First-principles data

orthorhombic intermetallic Cu3Al [Pmmn, No. 59], chlorine interstitial, with the a axis shorter than b
functional: GGA-PBEsol
remark: not checked against measurements; a host atom left its site as it relaxed; may not be converged with the cell's size
formation energy relative to that of Cl's most stable site (extreme Cu-rich limit, where a native defect costs no energy): 2.21 eV
formation energy relative to that of Cl's most stable site (extreme Al-rich limit, where a native defect costs no energy): 2.05 eV
formation energy relative to that of Cl's most stable site (chemical potentials midway between their two extremes): 1.95 eV

monoclinic intermetallic CuAl [C2/m, No. 12], off-center substitutional Cl at the Cu site, the 2a Cu site, cell with β = 125°
functional: GGA-PBEsol
remark: not checked against measurements
formation energy relative to that of Cl's most stable site (extreme Cu-rich limit, where a native defect costs no energy): 0.92 eV
formation energy relative to that of Cl's most stable site (extreme Al-rich limit, where a native defect costs no energy): 0.75 eV
formation energy relative to that of Cl's most stable site (chemical potentials midway between their two extremes): 0.75 eV

orthorhombic scandium monosilicide (ScSi) [Cmcm, No. 63], chlorine interstitial
functional: GGA-PBEsol
remark: not checked against measurements
formation energy relative to that of Cl's most stable site (extreme Sc-rich limit, where a native defect costs no energy): 3.23 eV
formation energy relative to that of Cl's most stable site (extreme Si-rich limit, where a native defect costs no energy): 0.50 eV
formation energy relative to that of Cl's most stable site (chemical potentials midway between their two extremes): 1.53 eV

Ta2Si [I4/mcm], interstitial Cl
functional: RPBE
remark: not checked against measurements
formation energy relative to that of Cl's most stable site (extreme Ta-rich limit, where a native defect costs no energy): 3.32 eV
formation energy relative to that of Cl's most stable site (extreme Si-rich limit, where a native defect costs no energy): 2.59 eV
formation energy relative to that of Cl's most stable site (chemical potentials midway between their two extremes): 1.64 eV

cubic intermetallic Al2Lu [Fd-3m, No. 227], chlorine interstitial
functional: r²SCAN
remark: not checked against measurements
formation energy relative to that of Cl's most stable site (extreme Al-rich limit, where a native defect costs no energy): 2.24 eV
formation energy relative to that of Cl's most stable site (extreme Lu-rich limit, where a native defect costs no energy): 1.60 eV
formation energy relative to that of Cl's most stable site (chemical potentials midway between their two extremes): 1.08 eV

orthorhombic intermetallic Al3Ni [Pnma, No. 62], chlorine interstitial
functional: GGA-PBEsol
remark: not checked against measurements; a host atom left its site as it relaxed
formation energy relative to that of Cl's most stable site (extreme Al-rich limit, where a native defect costs no energy): 1.52 eV
formation energy relative to that of Cl's most stable site (extreme Ni-rich limit, where a native defect costs no energy): 1.38 eV
formation energy relative to that of Cl's most stable site (chemical potentials midway between their two extremes): 1.08 eV

orthorhombic hafnium monosilicide (HfSi) [Pnma, No. 62], off-center substitutional Cl at the Si site
functional: RPBE
remark: not checked against measurements
formation energy relative to that of Cl's most stable site (extreme Hf-rich limit, where a native defect costs no energy): 0.00 eV
formation energy relative to that of Cl's most stable site (extreme Si-rich limit, where a native defect costs no energy): 1.46 eV
formation energy relative to that of Cl's most stable site (chemical potentials midway between their two extremes): 0.00 eV

trigonal intermetallic Pd2Al3 [P-3m1, No. 164], off-center substitutional Cl at the Pd site
functional: r²SCAN
remark: not checked against measurements
formation energy relative to that of Cl's most stable site (extreme Pd-rich limit, where a native defect costs no energy): 0.09 eV
formation energy relative to that of Cl's most stable site (extreme Al-rich limit, where a native defect costs no energy): 0.00 eV
formation energy relative to that of Cl's most stable site (chemical potentials midway between their two extremes): 0.00 eV

cubic iridium (Ir) [Fm-3m, No. 225], chlorine at a substitutional site
functional: GGA-PBEsol
remark: not checked against measurements; may not be converged with the cell's size
formation energy relative to that of Cl's most stable site: 0.00 eV

AuAl [P21/m], off-center Cl on Au's site, the 2e Au site whose nearest neighbor is Al at 2.61 Å, cell with β = 92°
functional: GGA-PBEsol
remark: not checked against measurements
formation energy relative to that of Cl's most stable site (extreme Au-rich limit, where a native defect costs no energy): 0.00 eV
formation energy relative to that of Cl's most stable site (extreme Al-rich limit, where a native defect costs no energy): 0.00 eV
formation energy relative to that of Cl's most stable site (chemical potentials midway between their two extremes): 0.00 eV

hexagonal intermetallic Zr4Al3 [P6/mmm, No. 191], off-center substitutional Cl at the Al site
functional: GGA-PBEsol
remark: not checked against measurements; it's magnetic in only some functionals
formation energy relative to that of Cl's most stable site (extreme Zr-rich limit, where a native defect costs no energy): 0.00 eV
formation energy relative to that of Cl's most stable site (extreme Al-rich limit, where a native defect costs no energy): 1.02 eV
formation energy relative to that of Cl's most stable site (chemical potentials midway between their two extremes): 0.00 eV

cubic cobalt monosilicide (CoSi) [P213, No. 198], chlorine at the silicon position
functional: GGA-PBEsol
remark: not checked against measurements
formation energy relative to that of Cl's most stable site (extreme Co-rich limit, where a native defect costs no energy): 0.00 eV
formation energy relative to that of Cl's most stable site (extreme Si-rich limit, where a native defect costs no energy): 0.15 eV
formation energy relative to that of Cl's most stable site (chemical potentials midway between their two extremes): 0.00 eV

trigonal intermetallic Ni2Al3 [P-3m1, No. 164], off-center substitutional Cl at the Ni site
functional: RPBE
remark: not checked against measurements
formation energy relative to that of Cl's most stable site (extreme Ni-rich limit, where a native defect costs no energy): 0.00 eV
formation energy relative to that of Cl's most stable site (extreme Al-rich limit, where a native defect costs no energy): 0.00 eV
formation energy relative to that of Cl's most stable site (chemical potentials midway between their two extremes): 0.00 eV

tetragonal tungsten silicide (WSi2) [I4/mmm, No. 139], chlorine interstitial
functional: RPBE
remark: not checked against measurements; may not be converged with the cell's size
formation energy relative to that of Cl's most stable site (extreme W-rich limit, where a native defect costs no energy): 5.88 eV
formation energy relative to that of Cl's most stable site (extreme Si-rich limit, where a native defect costs no energy): 5.43 eV
formation energy relative to that of Cl's most stable site (chemical potentials midway between their two extremes): 4.66 eV

tetragonal copper dialuminide (CuAl2) [I4/mcm, No. 140], off-center substitutional Cl at the Al site
functional: RPBE
remark: not checked against measurements
formation energy relative to that of Cl's most stable site (extreme Cu-rich limit, where a native defect costs no energy): 0.00 eV
formation energy relative to that of Cl's most stable site (extreme Al-rich limit, where a native defect costs no energy): 0.02 eV
formation energy relative to that of Cl's most stable site (chemical potentials midway between their two extremes): 0.00 eV

cubic elemental tantalum (Ta) [Im-3m, No. 229], chlorine interstitial
functional: RPBE
remark: not checked against measurements
formation energy relative to that of Cl's most stable site: 0.10 eV

trigonal intermetallic Cu2Al3 [P-3m1, No. 164], off-center substitutional Cl at the Cu site
functional: r²SCAN
remark: not checked against measurements
formation energy relative to that of Cl's most stable site (extreme Cu-rich limit, where a native defect costs no energy): 0.16 eV
formation energy relative to that of Cl's most stable site (extreme Al-rich limit, where a native defect costs no energy): 0.00 eV
formation energy relative to that of Cl's most stable site (chemical potentials midway between their two extremes): 0.00 eV

hexagonal vanadium disilicide (VSi2) [P6222, No. 180], off-center Cl on the V site
functional: r²SCAN
remark: not checked against measurements
formation energy relative to that of Cl's most stable site (extreme V-rich limit, where a native defect costs no energy): 4.34 eV
formation energy relative to that of Cl's most stable site (extreme Si-rich limit, where a native defect costs no energy): 0.00 eV
formation energy relative to that of Cl's most stable site (chemical potentials midway between their two extremes): 1.71 eV

hexagonal pentatitanium trisilicide (Ti5Si3) [P63/mcm, No. 193], off-center substitutional Cl at the Ti site, the 4d Ti site
functional: GGA-PBEsol
remark: not checked against measurements
formation energy relative to that of Cl's most stable site (extreme Ti-rich limit, where a native defect costs no energy): 5.86 eV
formation energy relative to that of Cl's most stable site (extreme Si-rich limit, where a native defect costs no energy): 4.44 eV
formation energy relative to that of Cl's most stable site (chemical potentials midway between their two extremes): 5.15 eV

tetragonal intermetallic Ru2Al3 [I4/mmm, No. 139], chlorine at the aluminum position, the 4e Al site
functional: r²SCAN
remark: not checked against measurements
formation energy relative to that of Cl's most stable site (extreme Ru-rich limit, where a native defect costs no energy): 0.00 eV
formation energy relative to that of Cl's most stable site (extreme Al-rich limit, where a native defect costs no energy): 0.35 eV
formation energy relative to that of Cl's most stable site (chemical potentials midway between their two extremes): 0.00 eV

trigonal intermetallic Pt2Al3 [P-3m1, No. 164], off-center substitutional Cl at the Pt site
functional: RPBE
remark: not checked against measurements
formation energy relative to that of Cl's most stable site (extreme Pt-rich limit, where a native defect costs no energy): 0.56 eV
formation energy relative to that of Cl's most stable site (extreme Al-rich limit, where a native defect costs no energy): 0.00 eV
formation energy relative to that of Cl's most stable site (chemical potentials midway between their two extremes): 0.00 eV

orthorhombic calcium monosilicide (CaSi) [Cmcm, No. 63], chlorine interstitial
functional: r²SCAN
remark: not checked against measurements
formation energy relative to that of Cl's most stable site (extreme Ca-rich limit, where a native defect costs no energy): 2.53 eV
formation energy relative to that of Cl's most stable site (extreme Si-rich limit, where a native defect costs no energy): 0.72 eV
formation energy relative to that of Cl's most stable site (chemical potentials midway between their two extremes): 1.24 eV

tetragonal tantalum trialuminide (Al3Ta) [I4/mmm, No. 139], off-center substitutional Cl at the Ta site, D022 structure
functional: RPBE
remark: not checked against measurements
formation energy relative to that of Cl's most stable site (extreme Al-rich limit, where a native defect costs no energy): 0.00 eV
formation energy relative to that of Cl's most stable site (extreme Ta-rich limit, where a native defect costs no energy): 0.20 eV
formation energy relative to that of Cl's most stable site (chemical potentials midway between their two extremes): 0.00 eV

tetragonal moly disilicide (MoSi2) [I4/mmm, No. 139], chlorine at the silicon position
functional: r²SCAN
remark: not checked against measurements
formation energy relative to that of Cl's most stable site (extreme Mo-rich limit, where a native defect costs no energy): 0.00 eV
formation energy relative to that of Cl's most stable site (extreme Si-rich limit, where a native defect costs no energy): 2.58 eV
formation energy relative to that of Cl's most stable site (chemical potentials midway between their two extremes): 0.00 eV